PBE gives Au3In2 in P-3m1 a DOS within ~0.2 eV of E<sub>F</sub> of 0.287 states/eV per atom.

PBEsol predicts that β-CoAl has a DOS within ~0.2 eV of E<sub>F</sub> of 0.417 states/eV per atom, a ⟨v<sub>F</sub>⟩ of 3.270 10⁵ m/s, a modulus of rigidity (Hill average) of 118.6 GPa, an isotropic Young's modulus in the Voigt–Reuss–Hill (VRH) scheme of 295.7 GPa, an elastic modulus C<sub>11</sub> of 303.2 GPa and an elastic modulus C<sub>12</sub> of 139.7 GPa. In the lab, it shows a Young's modulus of 294 GPa (B2).

PBE gives Fe<sub>3</sub>Ni<sub>3</sub>Si<sub>2</sub> in Pmmm, orthorhombic (+1% (100) biaxial strain) a DOS within ~0.2 eV of E<sub>F</sub> of 0.649 states/eV per atom, a degree of spin polarisation around E<sub>F</sub> of -50.56 %, a largest atomic spin magnetic moment of 2.184 Bohr magnetons, an E<sub>strained</sub> − E<sub>unstrained</sub> of 1.131 meV/atom and a ⟨σ<sub>∥</sub>⟩ (tension positive) of 1.521 GPa.

PBE predicts that rock-salt GaP in Fm-3m has a DOS within ~0.2 eV of E<sub>F</sub> of 0.554 states/eV per atom, a ⟨v<sub>F</sub>⟩ of 8.047 10⁵ m/s, a modulus of rigidity (Hill average) of 31.12 GPa, an isotropic Young's modulus in the Voigt–Reuss–Hill (VRH) scheme of 83.51 GPa and an energy relative to the Pa-3 phase of 238.5 meV/atom. Experimentally, GaP (F-43m) has a shear modulus of 56.5 GPa and a Young's modulus of 142 GPa.

WC gives LiLaSnP<sub>2</sub> in Pmmm, orthorhombic a DOS within ~0.2 eV of E<sub>F</sub> of 0.293 states/eV per atom.

RPBE predicts that AuPb2Ge2 in Aea2 has a DOS within ~0.2 eV of E<sub>F</sub> of 0.446 states/eV per atom.

PBEsol predicts that PtPdGeSi in P2<sub>1</sub>/m, monoclinic (-0.5% (100) biaxial strain) has a DOS within ~0.2 eV of E<sub>F</sub> of 0.257 states/eV per atom, an E<sub>strained</sub> − E<sub>unstrained</sub> of 0.570 meV/atom and a ⟨σ<sub>∥</sub>⟩ (tension positive) of -1.142 GPa.

PBEsol predicts that CrMnTe<sub>2</sub> in P-3m1, trigonal (fixed CrFeTe<sub>2</sub> cell) (remark: doubtful) has a DOS within ~0.2 eV of E<sub>F</sub> of 1.263 states/eV per atom.

LDA predicts that TiWAl4 in F222 has a DOS within ~0.2 eV of E<sub>F</sub> of 1.085 states/eV per atom and a largest atomic spin magnetic moment of 0.001 Bohr magnetons.

PBEsol gives Ag<sub>3</sub>Cu<sub>3</sub>Bi<sub>2</sub> in Pmm2, orthorhombic a DOS within ~0.2 eV of E<sub>F</sub> of 0.406 states/eV per atom.

PBE gives Ni2GeSi in Pmc21 (remark: doubtful) a DOS within ~0.2 eV of E<sub>F</sub> of 0.253 states/eV per atom.

optB86b-vdW gives ordered Zr<sub>0.5</sub>Ti<sub>0.5</sub>NbN<sub>2</sub> in R3m, rhombohedral (+2% (0001) biaxial strain) a DOS within ~0.2 eV of E<sub>F</sub> of 0.416 states/eV per atom.